First-principles data

Within HSE06 ΔSCF on r2SCAN geometries, a Ga atom (neighbours O at 1.87, 1.93, 1.98, 1.99 and 2.07 Å; nearest metal Ga at 2.90 Å) in amorphous InGaZnO4 cooled from the melt at 3 K/ps (defect-free, quenched sample 4) (remark: not checked against measurements; a learned potential made the glass) is found to have a core-level Ga 2p binding-energy shift (relative to its element's mean in the defect-free film) of 0.40 eV.